DFT results

SCAN gives nitrogen-site sulfur (SN) (next to 5 Hf and 1 Zr) in Hf5ZrC3N3 (space group Amm2) (16.7% S-doped) a density of states within about 0.4 eV of the Fermi level of 0.215 states/eV per atom.
DFT (PBEsol) predicts that Ni substituting for Pt (14-fold site) in Mg4Pt3 (space group R-3m) (1 in 12) has a substitution energy of 1.32 eV.
PBEsol+DMFT predicts that TiVSi (space group P4/nmm) has a largest lasting moment of a d shell in the paramagnet of 0.145 μB, a largest instantaneous moment of a d shell of 1.832 μB and a mass enhancement of the quasiparticles of 1.218.
HSE06 hybrid DFT gives neutral zinc on the mercury site (ZnHg) in ordered Hg0.25Zn0.75S0.75Se0.25 (space group R3m) (32 atoms/cell) a mean outward shift of the defect site's first shell of neighbours of -0.147 Å and a largest shift of a host atom of 0.197 Å.